Simulation summary

According to DFT (PBEsol), LiAlBr4 (1 0 0) (#65) (slab thickness = 8.4 Å) has a calculated band gap of 1.47 eV.